DFT results

compound & space group & system & theory & remark & result \\
\hline
amorphous indium gallium zinc oxide with an atomic ratio of In:Ga:Zn = 1:1:2 & - & O atom (bonded to 1 In, 1 Ga and 1 Zn at 1.84 to 2.17 Å) (the higher in coupling of 2 such), defect-free, quenched sample 1 & r2SCAN with semicore states & such values missed their lab check; a learned potential made the glass & quadrupole coupling C_Q of ¹⁷O 5.91 MHz \\
amorphous indium gallium zinc oxide with an atomic ratio of In:Ga:Zn = 1:1:4 & - & In atom (bonded to 5 O and 1 H; to 5 O without the defect; 1.91 Å from the defect) at interstitial H (charge -1; as H on metal; nearest metals Zn at 1.7 Å, In at 1.9 Å, Zn at 2.5 Å, In at 2.9 Å and Zn at 3.2 Å) & HSE06 on r2SCAN geometries & such values missed their lab check, which had only other elements; a learned potential made the glass; usually not the lowest form at this charge & quadrupole coupling C_Q of ¹¹⁵In 162 MHz \\
Cu & Fm-3m & Ti_Cu + H_i defect complex, 108-site supercell & r²SCAN & not checked against measurements & binding energy (of the most stable configuration found, positive if they attract) 0.111 eV \\
silyl-transfer reaction Ir(CH2CHCH2)(CO)3 + Si2H6 → Ir(SiH3)(CO)3 + SiH3CH2CHCH2 in the gas phase & - & - & r2SCAN-D4//ωB97X-D3(BJ) & not checked against measurements & reaction enthalpy at 298 K -15.0 kJ/mol \\
antipolar Pbca-HfO2 with 6.25% of the host cations replaced by aluminum and 1.56% of the oxygen sites left vacant to compensate & - & clamped to the polar phase's (111) plane at 0% biaxial strain, in its own lowest orientation, one quasi-random Hf30Al2O63 cell & HSE06 on r2SCAN+rVV10 geometries & not checked against measurements & calculated band gap (counting any defect levels) 5.4 eV \\
3C-SiC crystal (F-43m) with 3.0×10²¹ antimony atoms per cubic centimeter incorporated on 6.25% of its silicon sites & - & periodic array of neutral dopants, at the undoped r2SCAN lattice, no spin-orbit coupling & LAK on r2SCAN geometries & not checked against measurements & Fermi level above the conduction band edge (undoped host with as many electrons in rigid bands) 0.940 eV; density of states at the Fermi level (undoped host with as many electrons in rigid bands) 5.6e+21 per eV per cm³ \\
amorphous indium gallium zinc oxide with an atomic ratio of In:Ga:Zn = 5:1:6 & - & 11 O atoms (those within 4 Å of the defect) at an O vacancy holding one H (charge +1; as H on metal; the missing O was bonded to 1 In, 1 Ga and 1 Zn; nearest metals Ga at 1.8 Å, In at 2.0 Å, Zn at 2.8 Å, In at 3.4 Å and Zn at 3.7 Å) & r²SCAN & not checked against measurements; a learned potential made the glass; without the cell's charged background, about 0.2 eV higher per unit of positive charge & mean initial-state O 1s binding-energy shift (relative to the same atoms without the defect) 0.13 eV \\
β-Si3N4(0001) with 6.0 F and 6.0 NH per nm² & - & F atom (bonded to Si of the surface) of reacted F2 (split into F (on N) and F (on Si)), coverage 0.67 per nm² & HSE06 ΔSCF on r2SCAN+rVV10 geometries & not checked against measurements; other products may be lower & core-level F 1s binding-energy shift (relative to F bonded to F in gaseous F2) -5.36 eV \\
Rh(acac)(CO)2 adsorbed on Rh(111) precovered with 10.2 O per nm² & - & 1.57 nm² cell, acac: acetylacetonate & rev-vdW-DF2 & this method missed its lab check on clean surfaces & adsorption energy (negative if bound) -1.09 eV \\
bulk CuCl2 & C2/m & etch reaction CuCl2(s) + HI(g) → CuClI(g) + HCl(g) & RPBE//r2SCAN+rVV10 & only r2SCAN+rVV10 has a lab check's verdict & overall reaction energy per atom removed 0.08 eV \\
amorphous indium gallium zinc oxide with an atomic ratio of In:Ga:Zn = 1:2:1 & - & hydroxyl's O at interstitial H (charge +1) & HSE06 ΔSCF on r2SCAN geometries & a learned potential made the glass; without the cell's charged background, about 0.2 eV higher per unit of positive charge; some sites include a lasting rearrangement of the glass & core-level O 1s binding-energy shift (relative to its element's mean in the defect-free film, mean over 15 sites) 1.36 eV; core-level O 1s binding-energy shift (relative to its element's mean in the defect-free film, lowest of 15 sites) 0.75 eV; core-level O 1s binding-energy shift (relative to its element's mean in the defect-free film, highest of 15 sites) 2.39 eV \\
C40 TaSi2 & P6222 & r2SCAN structure & PBEsol & - & ballistic conductance per area (across the (0001) plane) 0.350 ×10¹⁵ S/m²; ballistic conductance per area (across the (10-10) plane) 0.365 ×10¹⁵ S/m²; ballistic conductance per area (across the (11-20) plane) 0.378 ×10¹⁵ S/m²; ballistic conductance per area (across the (10-11) plane) 0.390 ×10¹⁵ S/m² \\
oxygen vacancy near the Al2O3/GaN(0001) interface & - & 4.8 Å into the amorphous Al2O3 from interface 1, the Ga face, (0001), of GaN against Al2O3, at a site bonded to 3 Al, Fermi level at the VBM of GaN, against O2 molecules & r²SCAN & one site in one model; a lower structure may be missing; not checked against measurements & formation energy (charge +2) 3.41 eV \\
(101) face of alpha-cristobalite SiO2 carrying 4.9 hydroxyls per square nanometre as single silanols & - & surface O atom (bonded to H and Si, and to Hf of the adsorbate; level with the adsorbate-free surface's top heavy atom) beside the adsorbed product of the step O-Hf(C5H5)(NMe2)2* + H2O → O-Hf(NMe2)2(OH)* + CpH (earlier: HfCp(NMe2)3 binds at O-H and loses NMe2 as HNMe2), coverage 0.61 per nm² & r2SCAN+rVV10 & the product may have lower forms & bond length O-H 0.97 Å; bond length O-Si 1.66 Å; bond length O-Hf (to the adsorbate) 2.39 Å \\
O loss from AsOF3⁺ to give AsF3⁺ in the gas phase & - & - & ωB97M-V//ωB97X-D3(BJ) & not checked against measurements & dissociation energy at 0 K 2.84 eV \\
amorphous InGaZnO4 of low density (4.75 g/cm³) & - & In atom (neighbours O at 2.00, 2.04, 2.06 and 2.32 Å; nearest metal Zn at 2.96 Å; 2.68 Å from the defect) at an O vacancy (charge +2; the missing O was bonded to 2 In and 1 Zn; nearest metals In at 2.5 Å, Zn at 2.6 Å, In at 2.7 Å, Ga at 3.3 Å and Ga at 3.6 Å) & LAK on r2SCAN geometries & such values missed their lab check, which had only other elements; a learned potential made the glass; the structure isn't a minimum in HSE06; includes a lasting rearrangement of the glass & quadrupole coupling C_Q of ¹¹⁵In 459 MHz; field-gradient asymmetry η 0.67 \\
reaction Co(CH3C(O)CHC(CH2)O)(acac)2* → Co(acac)2* + CH3C(O)CHC(CH2)O* on Al/Co-terminated CoAl(110) & - & acac: acetylacetonate & harmonic transition-state theory on RPBE//rev-vdW-DF2 & close to its periodic image, so may depend on the cell's size; no saddle was found on the path & log10 of the forward rate constant in s⁻¹ (200 °C) 13.0; log10 of the forward rate constant in s⁻¹ (300 °C) 13.1; log10 of the forward rate constant in s⁻¹ (400 °C) 13.1; log10 of the backward rate constant in s⁻¹ (300 °C, per site at unit coverages) 3.8 \\
amorphous layers of HfO2 and SiO2 between TiN(001) contacts with 1.7 × 10¹⁴ cm⁻² of additional oxygen & - & added O atom (bonded to 1 Ti at 1.70 Å and 1 Si at 1.81 Å with an angle of 160°; 2.0 Å into the amorphous SiO2 from the electrode's outer plane) at interstitial O (2.0 Å into the amorphous SiO2 from the electrode's outer plane) in a stack & LAK ΔSCF on r2SCAN geometries & atoms' shifts narrowly missed their lab check; one small model of the interface; the oxide's binding energies are probably too high & core-level O 1s binding energy (from the Fermi level, calibrated to one measured line) 529.60 eV \\
cubic Y2O3 & Ia-3 & B on O's site & G₀W₀@r2SCAN + r2SCAN relaxation energies & a charge may not be stable; the carriers may be the host's own; the host's gap may be too narrow; not converged with the cell's size; not checked against measurements & transition level above valence band (-2/-3) 5.73 eV \\
organosilica glass (SiCOH) with equimolar CH3 and Si (model composition Si22C22O33H66) & - & reaction Si-O + HBr → Si-Br + H-O of one molecule with one Si-O bond, at one 1.63 Å bond picked as typical, with the attacked Si bonded to 3 O and 1 C, and the leaving O to 2 Si at an angle of 130° to the bond & rev-vdW-DF2 on r2SCAN+rVV10 geometries & barely checked against measurements; the glass is a bond-switching model; probably about 0.2 eV too low, to judge by coupled cluster on molecules & transition-state energy (relative to the free gas and the empty glass) 1.14 eV; activation barrier (from the molecule's lowest state beside the bond) 1.39 eV \\
amorphous-phase In2O3 & - & O atom (bonded to 3 In; 3.62 Å from the defect) at an O vacancy (charge 0; the missing O was bonded to 4 In; nearest metals In at 1.6 Å, In at 1.8 Å, In at 2.2 Å, In at 2.5 Å and In at 3.6 Å) & r²SCAN & such values missed their lab check; a learned potential made the glass & quadrupole coupling C_Q of ¹⁷O 4.83 MHz; field-gradient asymmetry η 0.59 \\
Mg segregant at the Σ11 (113)[1-10] STGB in fcc Ir & - & one solute atom per 0.86 nm² & PBEsol & only its sign in r2SCAN was checked against measurements & Rice-Wang change in the work of separation per solute atom (negative if embrittling) (solute at its most stable site on either fracture surface) -1.35 eV \\
an isolated pair of neutral Cu and Hg atoms & - & lowest electronic state found & scalar-relativistic r2SCAN & - & energy of the next electron configuration found above the lowest (0.4 Å apart) 0.85 eV; energy of the next electron configuration found above the lowest (0.45 Å apart) 0.05 eV; energy of the next electron configuration found above the lowest (0.8 Å apart) 0.91 eV; energy of the next electron configuration found above the lowest (0.9 Å apart) 0.18 eV; energy of the next electron configuration found above the lowest (1 Å apart) 0.02 eV; energy of the next electron configuration found above the lowest (1.1 Å apart) 0.52 eV \\
C at the coincidence interface of Rh(111) with Si-terminated 3C-SiC(111) & - & most stable site, one solute atom per 0.75 nm², matched at 4:3 surface cells, rotated by 30°, SiC strained by 0.7% and 0.7% & r²SCAN & an idealized interface, with no sites tried inside the SiC & shortest C-Rh distance from the solute 1.99 Å; Bader charge of the C solute -0.59 e; Voronoi volume of the C solute 8.0 Å³ \\